{"formula": "MgMnPd6", "sg": "I4mm", "case": "(1 0 1) surface plane, Pd termination above Pd, Pd and Mg and, on the other side, Pd termination above Pd and Mn", "xc": "r2SCAN", "γ_avg [J m-2]": 1.76, "average of the principal surface stresses (mean of both faces, tension positive) [N/m]": 1.3}
{"formula": "Mg2V3O8", "sg": "C2/m", "case": "(3 1 -1) surface plane, O termination above O and VO", "xc": "r2SCAN+U", "γ_avg [J m-2]": 0.85, "filled surface-state position with respect to the VB maximum [eV]": 0.35, "average of the principal surface stresses (mean of both faces, tension positive) [N/m]": 1.4}
{"formula": "Y6Zn23", "sg": "Fm-3m", "case": "(111) surface, ending in 3 Zn over Zn and, on the other side, ending in Zn over 3 Zn", "xc": "r2SCAN", "γ_avg [J m-2]": 1.32, "average of the principal surface stresses (mean of both faces, tension positive) [N/m]": 1.5}
{"formula": "MgAg2In", "sg": "Fm-3m", "case": "(1 0 0) surface plane, MgIn termination above 2 Ag and, on the other side, 2 Ag termination above MgIn", "xc": "r2SCAN", "γ_avg [J m-2]": 1.00, "average of the principal surface stresses (mean of both faces, tension positive) [N/m]": 1.4}
{"formula": "orthorhombic MgB12C2", "case": "(0 1 0) surface plane, Mg termination above BC and, on the other side, BC termination above B", "xc": "r2SCAN", "γ_avg [J m-2]": 2.69, "average of the principal surface stresses (mean of both faces, tension positive) [N/m]": -1.1}
{"formula": "Zr5Te8", "sg": "C2/m", "case": "(001) surface, ending in Te over Te and 2 Zr and, on the other side, ending in 2 Te over Zr", "xc": "r2SCAN+rVV10", "γ_avg [J m-2]": 0.74, "average of the principal surface stresses (mean of both faces, tension positive) [N/m]": 0.6}
{"formula": "Ga27As26N", "sg": "P1", "case": "(1 0 -1) surface plane, Ga termination above Ga8As9 and, on the other side, Ga9As8N termination above Ga", "xc": "r2SCAN", "γ_avg [J m-2]": 0.71, "average of the principal surface stresses (mean of both faces, tension positive) [N/m]": 0.5}
{"formula": "BaLaRh4", "sg": "F-43m", "case": "(111) surface, ending in half a plane of Rh over Ba and, on the other side, ending in half a plane of Rh over La", "xc": "r2SCAN", "γ_avg [J m-2]": 1.20, "average of the principal surface stresses (mean of both faces, tension positive) [N/m]": 2.7}
{"formula": "La6NiGa2", "sg": "P-62m", "case": "(11-20) surface, ending in La over NiGa2 and, on the other side, ending in 2 La over La", "xc": "r2SCAN", "γ_avg [J m-2]": 0.84, "average of the principal surface stresses (mean of both faces, tension positive) [N/m]": 0.8}
{"formula": "La6SiSe3S2", "sg": "C2/m", "case": "(0 0 1) surface plane, half a layer of S termination above La, Se and La and, on the other side, half a layer of S termination above La, Se, La and Si", "xc": "r2SCAN+rVV10", "γ_avg [J m-2]": 1.20, "average of the principal surface stresses (mean of both faces, tension positive) [N/m]": 0.4}
{"formula": "LaPt2B2C", "sg": "I4/mmm", "case": "(0 0 1) surface plane, B termination above 2 Pt and, on the other side, LaC termination above B", "xc": "r2SCAN", "γ_avg [J m-2]": 1.81, "average of the principal surface stresses (mean of both faces, tension positive) [N/m]": 1.0}
{"formula": "Heusler Fe2VSi", "case": "(1 1 1) surface plane, V termination above Fe and, on the other side, Fe termination above Si", "xc": "r2SCAN", "γ_avg [J m-2]": 2.70, "average of the principal surface stresses (mean of both faces, tension positive) [N/m]": 1.5}
{"formula": "C15 TaV2", "sg": "Fd-3m", "case": "(3 1 1) surface plane, Ta termination above 3 V and, on the other side, V termination above Ta", "xc": "r2SCAN", "γ_avg [J m-2]": 2.87, "average of the principal surface stresses (mean of both faces, tension positive) [N/m]": 2.9}
{"formula": "Bi4SnS7", "sg": "P-3m1", "case": "(0001) surface plane, S termination above Bi, S and Bi and, on the other side, S termination above Bi, S and Sn", "xc": "r2SCAN+rVV10", "γ_avg [J m-2]": 0.14, "cleavage energy per unit area [meV Å⁻²]": 17.9, "average of the principal surface stresses (mean of both faces, tension positive) [N/m]": 0.1}
{"formula": "SrPdGe2Si", "sg": "I4mm", "case": "(0 0 1) surface plane, Sr termination above Si and, on the other side, Pd termination above 2 Ge", "xc": "r2SCAN", "γ_avg [J m-2]": 1.11, "average of the principal surface stresses (mean of both faces, tension positive) [N/m]": 0.2}
{"formula": "4H-BaRhO3", "case": "(10-11) surface plane, RhO2 termination above BaO3 and, on the other side, Rh termination above O", "xc": "r2SCAN", "γ_avg [J m-2]": 1.11, "average of the principal surface stresses (mean of both faces, tension positive) [N/m]": 1.0}
{"formula": "La3Nb2N5Se2", "sg": "I4/mmm", "case": "(1 0 1) surface plane, NbN termination above N and, on the other side, Se termination above La", "xc": "r2SCAN", "γ_avg [J m-2]": 1.16, "average of the principal surface stresses (mean of both faces, tension positive) [N/m]": 1.7}
{"formula": "Ba2RhPdIn6", "sg": "Immm", "case": "(101) surface, ending in Pd over 2 In and, on the other side, ending in 2 In over In", "xc": "r2SCAN", "γ_avg [J m-2]": 0.71, "average of the principal surface stresses (mean of both faces, tension positive) [N/m]": 0.0}
{"formula": "LiSr3IrO6", "sg": "C2/c", "case": "(1 1 0) surface plane, O termination above LiSr and, on the other side, Sr termination above O", "xc": "r2SCAN", "γ_avg [J m-2]": 1.20, "average of the principal surface stresses (mean of both faces, tension positive) [N/m]": 0.4}
{"formula": "HgCdS2", "sg": "Pmn2_1", "case": "(0 1 0) surface plane, HgS termination above HgS and, on the other side, CdS termination above CdS", "xc": "r2SCAN+rVV10", "γ_avg [J m-2]": 0.43, "filled surface-state position with respect to the VB maximum [eV]": 0.12, "average of the principal surface stresses (mean of both faces, tension positive) [N/m]": 0.1}
{"formula": "Ti5B6", "sg": "Cmmm", "case": "(0 0 1) surface plane, Ti2B4 termination above Ti3B2 and, on the other side, Ti3B2 termination above Ti2B4", "xc": "r2SCAN", "γ_avg [J m-2]": 3.64, "average of the principal surface stresses (mean of both faces, tension positive) [N/m]": 1.6}
{"formula": "Y2FeCoGe2C", "sg": "Cm", "case": "(2 0 -1) surface plane, Ge termination above Fe and, on the other side, Ge termination above Co", "xc": "r2SCAN", "γ_avg [J m-2]": 1.56, "average of the principal surface stresses (mean of both faces, tension positive) [N/m]": 0.9}
{"formula": "Ti7VN8", "sg": "Fm-3m", "case": "(1 0 0) surface plane, Ti4N4 termination above Ti3VN4 and, on the other side, Ti3VN4 termination above Ti4N4", "xc": "r2SCAN", "γ_avg [J m-2]": 1.48, "average of the principal surface stresses (mean of both faces, tension positive) [N/m]": 4.1}
{"formula": "EuAu3(CN)6·3H2O", "sg": "P6_3/mcm", "case": "(10-11) surface plane, H (out of EuCHO) termination above H, half a layer of N, O (out of NO), half a layer of C, 0.5 Au (out of 3 Au), half a layer of C, N (out of NO), half a layer of N, H, H (out of CH), EuCO (out of EuCHO), H, H, NO (out of N2O) and C and, on the other side, N (out of N2O) termination above H (out of EuCHO), C (out of CH), H, half a layer of N, O (out of NO), half a layer of C, N, C, 2.5 Au (out of 3 Au), C, N, half a layer of C, N (out of NO), half a layer of N, H, CH, EuCO (out of EuCHO) and H", "xc": "r2SCAN+rVV10", "γ_avg [J m-2]": 0.48, "average of the principal surface stresses (mean of both faces, tension positive) [N/m]": 0.3}
{"formula": "PdSi3P4", "sg": "I-42m", "case": "(1 1 0) surface plane, PdSiP2 termination above Si2P2 and, on the other side, Si2P2 termination above PdSiP2", "xc": "r2SCAN", "γ_avg [J m-2]": 0.70, "average of the principal surface stresses (mean of both faces, tension positive) [N/m]": 0.1}
{"formula": "L12 TiPd3", "sg": "Pm-3m", "case": "(110) surface, ending in 2 Pd over TiPd and, on the other side, ending in TiPd over 2 Pd", "xc": "r2SCAN", "γ_avg [J m-2]": 2.09, "average of the principal surface stresses (mean of both faces, tension positive) [N/m]": 1.0}
{"formula": "Nb3In", "sg": "Pm-3n", "case": "(110) surface, ending in In over Nb and, on the other side, ending in Nb over Nb and Nb", "xc": "r2SCAN", "γ_avg [J m-2]": 2.13, "average of the principal surface stresses (mean of both faces, tension positive) [N/m]": 3.3}
{"formula": "Co2Sn3Te3", "sg": "R-3", "case": "(11-20) surface plane, Te termination above Sn3Te2 and, on the other side, 2 Sn termination above 2 Te", "xc": "r2SCAN", "γ_avg [J m-2]": 0.90, "average of the principal surface stresses (mean of both faces, tension positive) [N/m]": 0.1}
{"formula": "SrMgSi2", "sg": "Pnma", "case": "(1 0 0) surface plane, Sr (out of SrMg) termination above Si and, on the other side, Mg (out of SrMg) termination above Si", "xc": "r2SCAN", "γ_avg [J m-2]": 0.91, "average of the principal surface stresses (mean of both faces, tension positive) [N/m]": 1.1}
{"formula": "Ag3MgF6", "sg": "P2_1/c", "case": "(0 0 1) surface plane, 2 F termination above AgMg and, on the other side, F termination above Ag", "xc": "r2SCAN", "γ_avg [J m-2]": 0.46, "average of the principal surface stresses (mean of both faces, tension positive) [N/m]": 0.1}
{"formula": "B2AsP", "sg": "I-42d", "case": "(1 0 1) surface plane, half a layer of B termination above As", "xc": "r2SCAN", "γ_avg [J m-2]": 2.11, "lowest empty surface level below the bottom of the conduction band [eV]": 0.57, "average of the principal surface stresses (mean of both faces, tension positive) [N/m]": 4.4}
{"formula": "MnCo4Al5", "sg": "P4/mmm", "case": "(100) surface, ending in MnCo4 over 5 Al and, on the other side, ending in 5 Al over MnCo4", "xc": "r2SCAN", "γ_avg [J m-2]": 2.58, "average of the principal surface stresses (mean of both faces, tension positive) [N/m]": 2.2}